underdense amorphous InGaZnO4 of density 4.75 g/cm³, O atom (bonded to 1 In, 1 Ga and 1 Zn; 2.64 Å from the defect) at an O vacancy (charge 0; the missing O was bonded to 2 In, 1 Ga and 1 Zn; nearest metals Ga at 2.0 Å, Zn at 2.5 Å, In at 2.6 Å, In at 2.9 Å and Zn at 3.3 Å) | DFT-r2SCAN (remark: such values missed their lab check; a learned potential made the glass) | ¹⁷O QCC (C_Q): 5.21 MHz | asymmetry parameter of the nuclear quadrupole interaction: 0.55